With HSE06, we obtain for the Gd(Pb) defect in antiferroelectric PbZrO3 (on the 4h site with 8 O neighbours at a mean 2.73 Å) a d_min(Gd–O), q = +1 of 2.39 Å, a displacement of Gd from the lattice site in charge state +1 of 0.04 Å, a d_min(Gd–O), q = -1 of 2.28 Å and a displacement of Gd from the lattice site in charge state -1 of 0.07 Å.